First-principles data

cubic ordered Cs₀.₇₅K₀.₂₅NaSe [P-43m]
functional: HSE
remark: doubtful: it includes the strain energy of another functional's geometry
mixing energy relative to KNaSe and CsNaSe in the F-43m structure: 6.189 meV/atom